Calculated properties

When GaAlN2 (gallium aluminum nitride) [Pm] (under biaxial strain of +1.5% in the (100) plane) is calculated with DFT-PBEsol, the a is 5.033 Å, the unit-cell edge length b is 2.969 Å, the length of lattice vector c is 7.276 Å, the ρ is 5.714 g/cm^3, the mean nearest-neighbor separation is 2.050 Å and the shortest Ga nearest-neighbour distance is 2.068 Å.
We ran PBE+D3(BJ) on Mo3S4Se4Sn [Pmm2] (under biaxial strain of -2.25% in the (010) plane) (remark: doubtful) and found that its N(E) within ~0.4 eV of EF is 0.245 states/eV per atom and its elastic strain energy is 10.85 meV per atom.
We ran rSCAN on C15b Cu4MgSn (remark: doubtful: it includes the strain energy of another functional's geometry) and found that its E_form is -0.1 eV/atom.
When Ru2NiAl3 intermetallic [Pmmm] (+0.75% axial strain in the [100] direction) is calculated with r2SCAN+rVV10, the theoretical band gap is 0.0 eV.